Task: estimate the r2SCAN on r2SCAN+rVV10 geometries result for a surface Al atom (bonded to F and 3 N; 1.7 Å below the adsorbate-free surface's top heavy atom; one of 2 alike) beside reacted InMe3 (split into C2H6In (on Al and F) and CH3 (on Al)) on AlN(0001) with 3/4 ML of F (1 ML = one per top-layer Al atom) (adsorbate coverage of 1.00 per nm²) (remark: the slab has an unscreened polarization field; other products may be lower).
Answer: Bader charge of Al (ground state) 2.43 e, Bader charge of Al (with the core hole, counting its charge) 2.79 e and range of the initial-state Al 2p3/2 shifts over the like atoms (highest less lowest) 0.11 eV